First-principles data

r2SCAN+rVV10 gives yttrium nickel titanium sulfide (YNiTiS5) in #143 (remark: the magnetic order is undecided) a maximum local moment m_max of 0.61 μB, an abs(P(EF)) of 15 % and a lowest energy among non-FM spin configurations, referenced to FM of 0.0 meV per magnetic atom. r²SCAN gives Sc2IrO6 in P42/mnm a maximum local moment m_max of 1.10 μB, a spontaneous magnetization of 0.00 T and a lowest energy among non-FM spin configurations, referenced to FM of -67 meV per magnetic atom. r2SCAN+U gives copper nickel oxide (Cu2Ni5O8) in #128 a maximum local moment m_max of 1.66 μB, a spontaneous magnetization of 0.00 T and a lowest energy among non-FM spin configurations, referenced to FM of -87 meV per magnetic atom. r²SCAN gives lanthanum niobium oxide (La2NbO4) in #166 (remark: the magnetic order is undecided) a maximum local moment m_max of 0.06 μB, a spontaneous magnetization of 0.03 T and an abs(P(EF)) of 73 %. HSE06 gives Ba3Re2O7 in Cmcm a maximum local moment m_max of 1.33 μB and a spontaneous magnetization of 0.00 T. r2SCAN+U gives calcium iron ruthenium oxide (CaFeRuO4) in #14 a maximum local moment m_max of 3.91 μB and a lowest energy among non-FM spin configurations, referenced to FM of -23 meV per magnetic atom. r²SCAN predicts that molybdenum manganese antimonide (MoMnSb2) in #11 has a maximum local moment m_max of 3.91 μB, a spontaneous magnetization of 0.00 T, an abs(P(EF)) of 0.00 % and a lowest energy among non-FM spin configurations, referenced to FM of -74 meV per magnetic atom. r²SCAN predicts that the Fe-Zn-Ga compound Fe2ZnGa4 in #139 has a maximum local moment m_max of 2.56 μB, a spontaneous magnetization of 0.00 T, an abs(P(EF)) of 0.00 % and a lowest energy among non-FM spin configurations, referenced to FM of -37 meV per magnetic atom.